DFT results

## LiFeP (P4/nmm)
DFT (PBEsol) results
formation energy: -0.72 eV/atom

## ordered Mg$_{0.5}$Cd$_{0.5}$S (11-20) surface (P3m1), d$_{slab}$ = 4.1 Å
HSE06@PBE results
electron affinity: 3.26 eV

## BiSb (11-20) surface (R3m), d$_{slab}$ = 4.5 Å
DFT (PBE) results
average distance from each atom to its closest neighbor: 3.004 angstrom
film thickness measured between the outermost atomic centers: 2.364 angstrom
minimum interatomic distance: 3.004 angstrom

## WGeSi (I4mm), neutral W-on-Ge antisite, 27-atom cell, from the pure elements
PET-OMat-S (machine-learned potential) results
defect formation energy: 1.82 eV